Calculated properties

Within r2SCAN, Ag2HfTiO5 (P1, triclinic) is found to have a density of 7.13 g/cm³ and a ΔE vs. competing phases of 42 meV per atom.